Simulation summary

When oxygen vacancy with incorporated nitrogen near the interface between amorphous SiO2 and the amorphous InGaZnO4 beneath it (depth in a-InGaZnO4 = 6.4 Å, relative to interface 1) is calculated with r2SCAN (remark: one site in one model; a metastable level in HSE06; the glass itself may hold the carrier; includes a wider rearrangement of the stack; an unsure charge correction; the same calculation in HSE06 missed its lab check), the E(+3/+2) − E_V, with E_V of amorphous InGaZnO4 is 1.06 eV.

We ran HISS on an O vacancy next to 2 substitutional N on 2 neighboring O sites, near the interface of amorphous Al2O3 on amorphous InGaZnO4 (depth in a-Al2O3 = 0.4 Å, relative to interface 2) (remark: one site in one model; a nearby site is lower; a lower state of another sort isn't counted; includes a wider rearrangement of the stack; an unsure charge correction; the same calculation in HSE06 missed its lab check) and found that its E(+4/+3) − E_V, with E_V of amorphous InGaZnO4 is 2.30 eV.

When near-interfacial V_O in an amorphous HfO2/InGaZnO4 bilayer, both layers amorphous (at a depth of 6.3 Å in amorphous InGaZnO4 from interface 1, with 2 Ga and 1 In nearest neighbors) is calculated with r2SCAN (remark: one site in one model; a metastable level in HSE06; the glass itself may hold the carrier; includes a wider rearrangement of the stack; not converged with the cell's size; the same calculation in HSE06 missed its lab check), the E(+1/0) − E_V, with E_V of amorphous InGaZnO4 is 0.84 eV.